Computed values

According to harmonic transition-state theory on r²SCAN+rVV10//rev-vdW-DF2, the reaction CH3CH2I* → CH2CH2I* + H* on Ru(0001) precovered with 1.3 dmbd per nm² (1.59 nm² cell, dmbd: 2,3-dimethylbutadiene) (remark: the same calculation in rev-vdW-DF2 missed its lab check on clean surfaces' barriers; any barrier to entering the layer is left out; may be too fast, as any rise to the separated fragments isn't counted; a reactant or product has no intact minimum; further bonds break past the saddle) has a log10 of the reaction probability per collision from the gas (300 °C, if the layer doesn't block it) of 0.0.